Calculated properties

compound	system	functional	remark	thermodynamic transition level ε(+2/+1) referenced to the valence band maximum of monoclinic HfO$_2$ [eV]
vacant O site near the interface of (001)-oriented monoclinic HfO$_2$ on amorphous SiO$_2$	2.0 Å from interface 1 in a-SiO$_2$, coordinated by 2 Si	HISS	one site in one model; a metastable level in HSE06; the same calculation in HSE06 missed its lab check	4.94